Mg4Zr5 intermetallic (No. 139), (100)-oriented surface, 14.1 Å film | vdW-DF3-opt1 (remark: doubtful: it includes the strain energy of another functional's geometry) | specific surface energy 1.62 J m⁻²
ordered Cd0.25Zn0.75Te (No. 160) | DFT-HSE06 | lattice parameter along the a axis 4.414 Å | cell length c 43.45 Å | mass per unit volume 5.565 g/cm3 | mean nearest-neighbour distance 2.679 Å | shortest interatomic distance 2.656 Å
GeAsSe (No. 12) | PET-OMAD-S+D3(BJ) (machine-learned potential) | softest optical mode frequency at q = 0 (negative if unstable) 46.88 cm⁻¹
WAs2 (tungsten diarsenide) (No. 12), Ge-for-As substitution (6-fold site), 1 in 24 | PET-OMAD-S (machine-learned potential) | ΔE_sub -0.15 eV
vanadium niobium oxide (VNbO4) (No. 60) | DFT-PBEsol | DOS near EF (about ±0.4 eV) 0.377 states/eV per atom | near-EF spin polarization 60.93 % | Voigt–Reuss–Hill shear modulus 104.7 GPa | Young's modulus (Voigt–Reuss–Hill average) 274.6 GPa | maximum site-projected spin moment 1.349 μB | Poisson's ratio from the Hill-averaged bulk and shear moduli 0.311
Ru4Co intermetallic (No. 166), (0001)-oriented surface, 10.6 Å film | DFT-PBEsol (remark: doubtful) | magnetization M 0.23 μ_B/atom
TiWCo3Al3 intermetallic (No. 115), neutral W-on-Co antisite defect (next to 4 Al, 4 Co and 4 W), 32-atom cell | DFT-PBEsol (remark: doubtful) | DOS near EF (about ±0.4 eV) 0.906 states/eV per atom | near-EF spin polarization -2.58 % | total magnetic moment per cell 1.083 μB | maximum site-projected spin moment 1.115 μB
ε-FeSi-type nickel monosilicide, C-for-Si substitution, 1 in 16 | PET-OMat-S (machine-learned potential) | ΔE_sub 3.58 eV